First-principles data

Q: What does DFT-r2SCAN give for melilite-type Sr₂ZnGe₂OS₆?
A: The largest component of the Pockels tensor is 0.51 pm/V, the max. electro-optic FOM (n³r) is 4.78 pm/V and the maximum electro-optic figure of merit n³r/ε (ε along the field) is 0.56 pm/V.